Simulation summary

## film of HfGeTe4(010) (Cmc2_1) on Ge(110) (Fd-3m)
r²SCAN+rVV10 results
ideal work of separation: 0.606 J/m2
shortest interfacial contact distance: 2.74 Å
interface dipole Δ: -0.341 eV

## film of Nb21S8(110) (I4/m) on Sb(01-15) (R-3m)
r²SCAN+rVV10 results
ideal work of separation: 2.84 J/m2
shortest interfacial contact distance: 2.73 Å
work function of Nb21S8 minus that of Sb: -0.603 eV

## P4/mbm Mo3B2(201) on Fm-3m TiN(100)
r²SCAN+rVV10 results
ideal work of separation: 2.32 J/m2
shortest interfacial contact distance: 1.54 Å
work function of Mo3B2 minus that of TiN: 1.94 eV

## F-43m BAs(110) on Amm2 BaTiO3(010)
r²SCAN+rVV10 results
ideal work of separation: 1.48 J/m2
shortest interfacial contact distance: 1.43 Å
interface dipole Δ: 1.36 eV

## Pnma PdSi(101) on R3m BaTiO3(11-20)
r²SCAN+rVV10 results
remark: this method failed a lab check: work of separation
ideal work of separation: 0.925 J/m2

## I-4 Ni3P(100) on I4/mcm Zr2Si(101)
r²SCAN+rVV10 results
ideal work of separation: 4.00 J/m2
shortest interfacial contact distance: 2.16 Å
work function of Ni3P minus that of Zr2Si: 1.50 eV

## film of TaN(10-11) (P-6m2) on As2Te3(100) (C2/m), fit 2
r²SCAN+rVV10 results
remark: this method failed a lab check: work of separation
ideal work of separation: 2.53 J/m2

## film of YSe(100) (Fm-3m) on Bi2O2Te(112) (I4/mmm)
r²SCAN+rVV10 results
remark: this method failed a lab check: work of separation
ideal work of separation: 1.35 J/m2

## R-3m Bi4Se3(0001) on I-42d CdSnAs2(110)
r²SCAN+rVV10 results
remark: this method failed a lab check: work of separation
ideal work of separation: 0.354 J/m2

## film of Na(110) (Im-3m) on TaAs2(20-1) (C2/m), fit 2
r²SCAN+rVV10 results
ideal work of separation: 1.50 J/m2
shortest interfacial contact distance: 2.82 Å
work function of Na minus that of TaAs2: -2.26 eV

## film of Sn(100) (I4_1/amd) on TiSi2(021) (Cmcm), fit 4
r²SCAN+rVV10 results
ideal work of separation: 1.43 J/m2
shortest interfacial contact distance: 2.66 Å
work function of Sn minus that of TiSi2: -0.930 eV

## film of W5Si3(101) (I4/mcm) on Ta(110) (Im-3m), fit 2
r²SCAN+rVV10 results
ideal work of separation: 4.86 J/m2
shortest interfacial contact distance: 2.57 Å
work function of W5Si3 minus that of Ta: -0.168 eV